First-principles data

TlMnCr2O8 (thallium manganese chromium oxide) (C2/m)
functional: r2SCAN+U
average manganese spin moment with its induced spin polarisation included: 4 μB

Rb2AgCaCl6 (P4/mmm)
functional: r2SCAN+rVV10
ΔHf: -2.0 eV/atom

PtAlCrO6 (P42nm)
functional: DFT (r2SCAN)
n(Pt 5d) per atom summed over filled states: 7.4
mean energy of the filled platinum 5d states measured from the Fermi level: -4.47 eV
n(Al 3p) per atom summed over filled states: 0.6
mean energy of the filled aluminum 3p states measured from the Fermi level: -5.16 eV
n(Cr 3d) per atom summed over filled states: 3.9
mean energy of the filled chromium 3d states measured from the Fermi level: -3.41 eV

Zn2Sb (zinc antimonide) (C2/m)
functional: DFT (r2SCAN)
electronic density of states at the Fermi level N(EF): 0.32 per eV per atom

HfZr4Cu (P4/mmm)
functional: DFT (r2SCAN)
remark: metallic, and in good metals electrons carry most of the heat
electronic thermal conductivity κe at 300 K estimated using the Wiedemann-Franz law: 10 W/m·K
K/μ: 2.45
longitudinal acoustic velocity: 4.44 km s⁻¹
transverse speed of sound: 2.28 km s⁻¹
average sound velocity: 2.56 km s⁻¹
θ_Debye: 275 K
amorphous limit of the lattice thermal conductivity: 0.66 W/m·K

Sc3O4I (Cmcm)
functional: DFT (r2SCAN)
CBM effective mass: 1.80 m₀

MnTa4S8 (manganese tantalum sulfide) (P63/mmc)
functional: DFT (r2SCAN)
net magnetization: 0.3 μB per atom

RbK4H5 (rubidium potassium hydride) (C2/m)
functional: DFT (r2SCAN)
calculated lowest direct bandgap: 3.72 eV

C18H30N8NiO10 (P-1)
functional: r2SCAN+rVV10
n(Ni 3d) per atom summed over filled states: 8.2
VBM-referenced center of mass of the occupied Ni 3d partial DOS: -1.25 eV
n(C 2p) per atom summed over filled states: 2.5
VBM-referenced center of mass of the occupied C 2p partial DOS: -5.44 eV
n(O 2p) per atom summed over filled states: 4.9
VBM-referenced center of mass of the occupied O 2p partial DOS: -3.97 eV

RbInBr2 (rubidium indium bromide) (Pmmn)
functional: r2SCAN+rVV10
E(VB) − E(VB−1): 0.00 eV

CaSnSeS (Pmm2)
functional: r2SCAN+rVV10
C44: 16.3 GPa
C55: 44.2 GPa
C66: 18.3 GPa

LiAgP2 (lithium silver phosphide) (Cc)
functional: DFT (r2SCAN)
Eg (r2SCAN, no SOC): 0.27 eV